At the r2SCAN meta-GGA level, a neutral Al vacancy in Ta5Al3C (space group P63/mcm) shows a change in net spin moment caused by a single vacancy of 0.00 Bohr magnetons.

At the r2SCAN+U level, a neutral O vacancy in Cs2NpO4 (space group I4/mmm) shows a change in net spin moment caused by a single vacancy of 0.00 Bohr magnetons.